Computed values

The (S_N–Vac_N) defect complex in aluminum nitride (charge +1, spin 1/2, about C1 symmetry, nucleus: Al with 3 N at 1.88 to 1.90 Å, 2.67 Å from the atom with the most spin) was studied in r²SCAN on HSE06 geometries (remark: the isotropic part lacks core polarization), where its ²⁷Al Fermi contact coupling A_iso equals 119 MHz and its b(²⁷Al) = (A∥ − A_iso)/2 equals 15.4 MHz.
Within PBEsol on HSE06 geometries, Ge on Al's site next to interstitial O in α-Al2O3 [R-3c] (charge 0, spin 1/2, about C1 symmetry, nucleus: Al with 7 O at 1.85 to 2.15 Å, 1.87 Å from the atom with the most spin) (remark: this charge is never the stable one; the isotropic part lacks core polarization) is found to have a ²⁷Al Fermi contact coupling A_iso of -21.3 MHz and a b(²⁷Al) = (A∥ − A_iso)/2 of 0.95 MHz.